DFT results

formula  space group  theory  remark  result
Fm-3m Cu(100) on R-3m KHoS2(10-11)  -  r2SCAN+rVV10  this method failed a lab check: work of separation  work of separation per unit area 0.813 J/m2
amorphous HfO$_2$/Zn$_3$Sn interface  -  r²SCAN  a learned potential made the glass  vacuum work function of the electrode cleaved from the insulator 4.24 eV; rigid work of separation 0.758 J/m2
AgSbF$_6$(110)/Si(100) interface, fit 2  -  r2SCAN+rVV10  -  work of separation per unit area 1.57 J/m2; shortest nearest-neighbour distance across the interface 1.60 angstrom; interfacial dipole energy 1.89 eV
orthorhombic perovskite BaTiO$_3$(100)/ScNiSb(100) interface  -  r2SCAN+rVV10  -  shortest nearest-neighbour distance across the interface 1.82 angstrom
I41/amd Sn(100) on P4/mmm MnPd(101)  -  r2SCAN+rVV10  -  work of separation per unit area 2.03 J/m2; shortest nearest-neighbour distance across the interface 2.65 angstrom; contact potential difference Φ(Sn) − Φ(MnPd) -0.753 eV
Se(10$\bar{1}$0)/AlAs(110) interface  -  r2SCAN+rVV10  -  work of separation per unit area 0.556 J/m2; shortest nearest-neighbour distance across the interface 2.42 angstrom; interfacial dipole energy -0.277 eV
amorphous SiO$_2$/RhTa interface  -  r2SCAN with HSE06 band edges  a learned potential made the glass; doubtful  p-type barrier height 5.02 eV
β-In$_{0.25}$Ga$_{1.75}$O$_3$/β-Al$_{0.75}$In$_{0.5}$Ga$_{0.75}$O$_3$ heterojunction, (010) orientation, at the in-plane lattice constant of β-Al$_{0.25}$In$_{0.25}$Ga$_{1.5}$O$_3$  -  a dielectric-dependent hybrid + spin-orbit coupling  -  CBO (β-Al$_{0.75}$In$_{0.5}$Ga$_{0.75}$O$_3$ relative to β-In$_{0.25}$Ga$_{1.75}$O$_3$) 0.219 eV; calculated energy gap of β-In$_{0.25}$Ga$_{1.75}$O$_3$ 4.79 eV; calculated energy gap of β-Al$_{0.75}$In$_{0.5}$Ga$_{0.75}$O$_3$ 4.96 eV
IrO$_2$(110) contact on YPtSb(110)  -  r2SCAN+rVV10 with HSE06 band edges  this method failed a lab check: a barrier's change between two metals on one substrate  n-type barrier height 0.530 eV; p-type barrier height 0.112 eV
chalcopyrite ZnSnP2  I-42d  r²SCAN  -  G 44 GPa; elastic modulus 109 GPa
Ta$_2$Se$_3$(10$\bar{1}$) contact on t-HfO$_2$(100)  -  r2SCAN+rVV10 with HSE06 band edges  this method failed a lab check: a barrier's change between two metals on one substrate  n-type barrier height 1.90 eV; p-type barrier height 4.40 eV
V$_3$Ge(110)/α-W(110) interface  -  r2SCAN+rVV10  -  work of separation per unit area 5.70 J/m2; shortest nearest-neighbour distance across the interface 2.44 angstrom; contact potential difference Φ(V$_3$Ge) − Φ(W) -1.14 eV
CrB(111)/TlInS$_2$(0001) interface  -  r2SCAN+rVV10  -  shortest nearest-neighbour distance across the interface 2.63 angstrom; interfacial dipole energy 1.49 eV
Al$_{0.375}$Ga$_{0.625}$As$_{0.3125}$P$_{0.375}$Sb$_{0.3125}$/Hg$_{0.125}$Mg$_{0.875}$S heterojunction, (110) orientation, at the in-plane lattice constant of Ge  -  HSE06 + spin-orbit coupling  -  VBO (Al$_{0.375}$Ga$_{0.625}$As$_{0.3125}$P$_{0.375}$Sb$_{0.3125}$ relative to Hg$_{0.125}$Mg$_{0.875}$S) 2.28 eV; calculated energy gap of Al$_{0.375}$Ga$_{0.625}$As$_{0.3125}$P$_{0.375}$Sb$_{0.3125}$ 1.39 eV; calculated energy gap of Hg$_{0.125}$Mg$_{0.875}$S 3.42 eV
PdSi(011)/SrGa$_2$Te$_4$(010) interface  -  r2SCAN+rVV10  -  shortest nearest-neighbour distance across the interface 2.62 angstrom; interfacial dipole energy 1.56 eV
Sr-ended SrSnO$_3$(010)–Re(0001) interface  -  r2SCAN+rVV10  -  interface distance d$_{int}$ 2.43 angstrom
R-3 CaPtF6(01-12) on P63mc GaN(11-20)  -  r2SCAN+rVV10  -  work of separation per unit area 0.870 J/m2; shortest nearest-neighbour distance across the interface 2.11 angstrom; interfacial dipole energy 0.508 eV
Mg$_3$Sb$_2$(10$\bar{1}$1)/SnO$_2$(100) heterojunction  -  r2SCAN+rVV10 with HSE06 band edges  -  VBO (Mg$_3$Sb$_2$ relative to SnO$_2$) 3.78 eV; CBO (Mg$_3$Sb$_2$ relative to SnO$_2$) 1.44 eV
Ni$_3$P(101)/MgTiO$_3$(0001) interface  -  r2SCAN+rVV10  this method failed a lab check: work of separation  work of separation per unit area 1.19 J/m2
ZnGa$_2$Se$_4$(100)/Si(100) interface  -  r2SCAN+rVV10  -  work of separation per unit area 1.33 J/m2; shortest nearest-neighbour distance across the interface 2.27 angstrom; interfacial dipole energy 0.926 eV
LaRh$_2$(100)/Hf(0001) interface, fit 2  -  r2SCAN+rVV10  -  work of separation per unit area 4.27 J/m2; shortest nearest-neighbour distance across the interface 2.51 angstrom; contact potential difference Φ(LaRh$_2$) − Φ(Hf) -0.611 eV
P-4m2 AlGaAs2(112) [zincblende (110)] on P63/mmc MoSe2(0001)  -  r2SCAN+rVV10  -  work of separation per unit area 0.257 J/m2; shortest nearest-neighbour distance across the interface 3.51 angstrom; interfacial dipole energy -0.0333 eV
Gd$_3$Si$_5$ contact to CdTe(001)  -  r2SCAN with HSE06 band edges  this method failed a lab check: a barrier's change between two contacts on one III–V crystal; this method failed a lab check: a barrier's change between two nitrides or other such compounds on Si or Ge; 4f levels left out  n-type barrier height -0.0388 eV; p-type barrier height 1.28 eV
GeSe$_2$Sr  Pmc2$_1$, No. 26  r2SCAN+rVV10  -  net spin moment 0.00 Bohr magnetons per atom